Calculated properties

Q: What does r²SCAN+D3(BJ) give for HfSnPtSe6 [Cm]?
A: The length of lattice vector a is 14.09 Å, the lattice parameter b is 3.761 Å and the c-axis lattice parameter is 8.585 Å.

Task: estimate the PBEsol result for Au_Ti in A15 PtTi3 (1-in-24 replacement).
Answer: length of lattice vector a 4.983 Å, mean distance between the dopant and its 14 nearest neighbours 2.910 Å and volume change per atom 0.083 %

Q: What does HSE06 give for H_O in scheelite-type strontium molybdate [I41/a] (2.5% H substitution)?
A: The length of lattice vector a is 5.424 Å, the c-axis lattice parameter is 12.05 Å, the average distance from the dopant site to its nearest neighbor is 1.743 Å and the volume change per atom is 0.022 %.

Task: estimate the r²SCAN result for IrRuBaGe2 [I-4m2].
Answer: length of lattice vector a 4.295 Å, c-axis lattice parameter 11.41 Å, density 9.091 g/cm³, average distance from each atom to its closest neighbor 2.646 Å and min. internuclear distance 2.437 Å